First-principles data

Calculations on a neutral Cu interstitial (Cuᵢ) in Ga₂Al₄N₃P₃ (#156) (relative to the pure elements, supercell of 48 atoms) with mBEEF (remark: doubtful: it includes the strain energy of another functional's geometry) yield a formation energy of 2.2 eV.

Calculations on a neutral Al vacancy (V_Al) (site 2 of 3) in In₂Al₅Sb₇ (#44) (relative to the pure elements, supercell of 28 atoms) with DFT-HSE06 (remark: doubtful: it includes the strain energy of another functional's geometry) yield a formation energy of 3.3 eV.

Calculations on the Sr₂Sc₂O₅(0 1 0) surface (#12) (slab thickness = 8.2 Å) with DFT-HSE06 yield an electron affinity of 1.1 eV.

Calculations on LaScCu₃Ni (#156) with PET-OMat-S (machine-learned potential) yield a transverse acoustic velocity v_T in polycrystalline form of 1.574 km s⁻¹ and a Debye temperature derived from elastic moduli of 202.9 K.

With DFT-HSE06, we obtain for the (100) surface of BaRu2BP (I4mm) (6.0 Å film) an electronic DOS in a window of about ±0.2 eV centered on the Fermi energy of 0.343 states/eV per atom.

With r²SCAN+rVV10, we obtain for a Zn substitutional on In (Zn_In) (site 2 of 2) in Bi₃InO₆ (#148) (substituted fraction x = 1/4) a total magnetic moment per cell of 0.981 μB and a max. atomic spin moment m_s of 0.074 μB.

With DFT (LDA), we obtain for the Y₆MoSb₂(101̄0) surface (#189) (slab thickness = 14.0 Å) (remark: doubtful: it includes the strain energy of another functional's geometry) a surface formation energy of 1.0 J m⁻².

With DFT-PBEsol, we obtain for MgAgBi (#129) an electronic DOS in a window of about ±0.4 eV centered on the Fermi energy of 0.241 states/eV per atom.

With r²SCAN+SOC, we obtain for the Sc₂Cu₂Sn(1 0 0) surface (#127) (slab thickness = 3.5 Å) an electronic DOS in a window of about ±0.2 eV centered on the Fermi energy of 0.880 states/eV per atom.

Calculations on an Al substitutional on In (Al_In) (next to 1 P and 3 Sb) in InGaPSb (#8) (substituted fraction x = 1/9) with r²SCAN+SOC yield a substitution energy E_sub of -0.4 eV.

Calculations on Pt5NiGeSi2 (Amm2) with DFT-r2SCAN yield a ΔH_f of -0.5 eV/atom.

Calculations on Ba₂PI (#166) with vdW-DF-C09 yield an effective mass of electrons of 0.50 m₀.